DFT results

## Si-terminated tetragonal MoSi2(112) with 7.3 H per nm² preadsorbed plus a further adsorbed H atom, simulation cell of 1.65 nm² in the surface plane
RPBE//rev-vdW-DF2 results
remark: the same calculation in rev-vdW-DF2 missed its lab check on clean surfaces
ΔEf (vs. H2(g)): -0.16 eV

## hydrogenated a-SiC containing 42 atom % H (Si40C44H60 supercell), reaction Si-C + HBr → Si-Br + H-C of one molecule with one Si-C bond, d(Si–C) = 1.88 Å, site selected for a low-lying TS, Si attacked (3 C + 1 Si), C leaving (2 H + 2 Si, at 111°, 111° and 112° to the bond)
PBE0-D3(BJ) on r2SCAN+rVV10 geometries results
remark: barely checked against measurements; the glass is a bond-switching model; probably about 0.2 eV too low, to judge by coupled cluster on molecules
energy of the transition state with respect to the separated reactants (free molecule and glass): 0.52 eV
reaction barrier measured from the molecule's most stable state beside the bond: 0.87 eV